Simulation summary

Compound  Case  Method  Remark  Result
dissociation of adsorbed Si₂H₆ into adsorbed SiH₃SiH₂ and H on the Si-terminated C54-TiSi₂(111) surface precovered with 1.7 C₆H₆/nm²  cell cross-section 1.82 nm^2  r2SCAN+rVV10//rev-vdW-DF2  the same calculation in rev-vdW-DF2 missed its lab check on clean surfaces' barriers  reverse E_a relative to isolated adsorbed products 0.40 eV; apparent activation barrier, referenced to the gas-phase reactant -0.58 eV
the reaction HCOOH* → CHOH* + O* on Ru(0001) precovered with 0.6 cymene per nm²  1.59 nm² cell, cymene: p-cymene  rev-vdW-DF2  this method missed its lab check on clean surfaces' barriers; an adsorbed state may be short-lived  reverse E_a relative to isolated adsorbed products 1.09 eV
Si₂H₆* + F* → SiH₃SiH₂* + HF* on Ir(211) (12.8 F/nm² precoverage)  cell cross-section 1.09 nm^2  rev-vdW-DF2  this method missed its lab check on clean surfaces' barriers; the layer rearranges into a higher form than its reference, and a lower one may exist; an adsorbed state may be short-lived; an adsorbate has partly split; an earlier saddle may be higher; the top lies below the separated reactants or products  reverse E_a relative to isolated adsorbed products 1.35 eV
SiH₄* → SiH₃* + H* on the Ni-terminated (100) surface of δ-Ni₂Si (b < a < c setting) with 2.9 PF₃/nm² preadsorbed  cell cross-section 1.05 nm^2  optB88-vdW//rev-vdW-DF2  the same calculation in rev-vdW-DF2 missed its lab check on clean surfaces' barriers; the layer rearranges into a higher form than its reference, and a lower one may exist  reverse E_a relative to isolated adsorbed products 0.19 eV